Compound, Space group, Theory, Result
RbNaAgP, "P21/m, No. 11", r2SCAN+rVV10, Rb 4p orbital occupancy per atom 6.0; Rb 4p-band center vs. VBM (occupied states) -11.86 eV; Ag 4d orbital occupancy per atom 9.8; Ag 4d-band center vs. VBM (occupied states) -4.28 eV; P 3p orbital occupancy per atom 4.5; P 3p-band center vs. VBM (occupied states) -1.29 eV
CoFeAm2O6, "P21/c, No. 14", r2SCAN+U, Co 3d orbital occupancy per atom 7.1; Co 3d-band center vs. VBM (occupied states) -3.97 eV; Fe 3d orbital occupancy per atom 5.7; Fe 3d-band center vs. VBM (occupied states) -7.04 eV; Am 6d orbital occupancy per atom 1.2; Am 6d-band center vs. VBM (occupied states) -4.93 eV
La2Mg4CoPt, "Amm2, No. 38", r2SCAN, La 5d orbital occupancy per atom 2.8; mean energy of the filled lanthanum 5d states measured from the Fermi level -1.87 eV; La 4f orbital occupancy per atom 0.2; mean energy of the filled lanthanum 4f states measured from the Fermi level -1.47 eV; Co 3d orbital occupancy per atom 7.9; mean energy of the filled cobalt 3d states measured from the Fermi level -2.14 eV
La2Fe3CoSi4, P-4m2, r2SCAN, La 5d orbital occupancy per atom 2.4; mean energy of the filled lanthanum 5d states measured from the Fermi level -2.73 eV; La 4f orbital occupancy per atom 0.2; mean energy of the filled lanthanum 4f states measured from the Fermi level -1.92 eV; Fe 3d orbital occupancy per atom 6.8; mean energy of the filled iron 3d states measured from the Fermi level -2.32 eV
K2CuCrS4, Fddd, r2SCAN+rVV10, K 3p orbital occupancy per atom 6.0; mean energy of the filled potassium 3p states measured from the Fermi level -13.80 eV; Cu 3d orbital occupancy per atom 9.6; mean energy of the filled copper 3d states measured from the Fermi level -2.76 eV; Cr 3d orbital occupancy per atom 5.0; mean energy of the filled chromium 3d states measured from the Fermi level -3.12 eV
K(NH3)2S, "C2/c, No. 15", r2SCAN+rVV10, K 3p orbital occupancy per atom 6.0; mean energy of the filled potassium 3p states measured from the Fermi level -14.32 eV; N 2p orbital occupancy per atom 4.3; mean energy of the filled nitrogen 2p states measured from the Fermi level -7.03 eV; H 1s orbital occupancy per atom 0.5; mean energy of the filled hydrogen 1s states measured from the Fermi level -8.83 eV
KPdBrF2, "Cmcm, No. 63", r2SCAN, F 2p orbital occupancy per atom 5.6; mean energy of the filled fluorine 2p states measured from the Fermi level -4.30 eV
AgNiInF6, "P-31c, No. 163", r2SCAN+U, Ag 4d orbital occupancy per atom 10; Ag 4d-band center vs. VBM (occupied states) -0.57 eV; Ni 3d orbital occupancy per atom 8.1; Ni 3d-band center vs. VBM (occupied states) -2.95 eV; In 5s orbital occupancy per atom 0.4; In 5s-band center vs. VBM (occupied states) -6.70 eV
Y2Cu4Ga3Si, "P-4m2, No. 115", r2SCAN, Ga 4p orbital occupancy per atom 2.6; mean energy of the filled gallium 4p states measured from the Fermi level -2.84 eV; Si 3p orbital occupancy per atom 3.1; mean energy of the filled silicon 3p states measured from the Fermi level -3.69 eV
RhBiAs, "P21/c, No. 14", r2SCAN, Rh 4d orbital occupancy per atom 8.3; mean energy of the filled rhodium 4d states measured from the Fermi level -3.01 eV; Bi 6s orbital occupancy per atom 1.8; mean energy of the filled bismuth 6s states measured from the Fermi level -11.06 eV; Bi 6p orbital occupancy per atom 3.0; mean energy of the filled bismuth 6p states measured from the Fermi level -3.07 eV
PtSn6Sb, "C2/m, No. 12", r2SCAN, Sb 5s orbital occupancy per atom 1.6; mean energy of the filled antimony 5s states measured from the Fermi level -9.67 eV; Sb 5p orbital occupancy per atom 3.3; mean energy of the filled antimony 5p states measured from the Fermi level -3.42 eV
C18H20N4O4, P1, r2SCAN+rVV10, N 2p orbital occupancy per atom 3.2; N 2p-band center vs. VBM (occupied states) -6.06 eV
IrTe3, P21/c, r2SCAN+rVV10, Ir 5d orbital occupancy per atom 8.0; Ir 5d-band center vs. VBM (occupied states) -3.09 eV; Te 5s orbital occupancy per atom 1.9; Te 5s-band center vs. VBM (occupied states) -11.73 eV; Te 5p orbital occupancy per atom 4.1; Te 5p-band center vs. VBM (occupied states) -3.50 eV
Rb3PuF7, "Cm, No. 8", r2SCAN+U, Rb 4p orbital occupancy per atom 6.0; Rb 4p-band center vs. VBM (occupied states) -8.02 eV; Pu 6d orbital occupancy per atom 1.1; Pu 6d-band center vs. VBM (occupied states) -3.11 eV; Pu 5f orbital occupancy per atom 4.6; Pu 5f-band center vs. VBM (occupied states) -0.86 eV
KHgSbTe3, "Cmc21, No. 36", r2SCAN+rVV10, Sb 5p orbital occupancy per atom 2.7; Te 5s orbital occupancy per atom 1.9; Te 5s-band center vs. VBM (occupied states) -10.91 eV; Te 5p orbital occupancy per atom 4.6; Te 5p-band center vs. VBM (occupied states) -2.21 eV
WRu3, "Imm2, No. 44", r2SCAN, W 5d orbital occupancy per atom 4.8; mean energy of the filled tungsten 5d states measured from the Fermi level -3.16 eV; Ru 4d orbital occupancy per atom 7.2; mean energy of the filled ruthenium 4d states measured from the Fermi level -3.07 eV
C12H13N5O5, "P21, No. 4", r2SCAN+rVV10, N 2p orbital occupancy per atom 3.5; N 2p-band center vs. VBM (occupied states) -5.35 eV
YPt2B2C (yttrium platinum borocarbide), "I4/mmm, No. 139", r2SCAN, Y 4d orbital occupancy per atom 1.8; mean energy of the filled yttrium 4d states measured from the Fermi level -3.77 eV; Pt 5d orbital occupancy per atom 8.8; mean energy of the filled platinum 5d states measured from the Fermi level -4.65 eV; B 2p orbital occupancy per atom 2.5; mean energy of the filled boron 2p states measured from the Fermi level -5.88 eV
NbWFe4, "F-43m, No. 216", r2SCAN, Nb 4d orbital occupancy per atom 4.4; mean energy of the filled niobium 4d states measured from the Fermi level -2.45 eV; W 5d orbital occupancy per atom 5.1; mean energy of the filled tungsten 5d states measured from the Fermi level -2.32 eV; Fe 3d orbital occupancy per atom 6.7; mean energy of the filled iron 3d states measured from the Fermi level -2.73 eV
MgAgIn, "P-62m, No. 189", r2SCAN, Ag 4d orbital occupancy per atom 9.8; mean energy of the filled silver 4d states measured from the Fermi level -5.55 eV; In 5s orbital occupancy per atom 1.5; mean energy of the filled indium 5s states measured from the Fermi level -5.61 eV; In 5p orbital occupancy per atom 2.8; mean energy of the filled indium 5p states measured from the Fermi level -3.14 eV
Sc4HfGa5, "P4/mmm, No. 123", r2SCAN, Ga 4p orbital occupancy per atom 2.4; mean energy of the filled gallium 4p states measured from the Fermi level -2.74 eV
Zr5Al2C3, "R-3m, No. 166", r2SCAN, Zr 4d orbital occupancy per atom 2.9; mean energy of the filled zirconium 4d states measured from the Fermi level -2.47 eV; Al 3p orbital occupancy per atom 2.2; mean energy of the filled aluminum 3p states measured from the Fermi level -1.85 eV; C 2p orbital occupancy per atom 3.3; mean energy of the filled carbon 2p states measured from the Fermi level -2.96 eV
NaPuMo2O8, I-4, r2SCAN+U, Pu 6d orbital occupancy per atom 1.1; Pu 6d-band center vs. VBM (occupied states) -5.35 eV; Pu 5f orbital occupancy per atom 5.1; Pu 5f-band center vs. VBM (occupied states) -0.73 eV; Mo 4d orbital occupancy per atom 3.4; Mo 4d-band center vs. VBM (occupied states) -6.04 eV
TiNiIrGa, I-4m2, r2SCAN, Ti 3d orbital occupancy per atom 2.9; mean energy of the filled titanium 3d states measured from the Fermi level -2.79 eV; Ni 3d orbital occupancy per atom 8.8; mean energy of the filled nickel 3d states measured from the Fermi level -2.35 eV; Ir 5d orbital occupancy per atom 8.0; mean energy of the filled iridium 5d states measured from the Fermi level -3.56 eV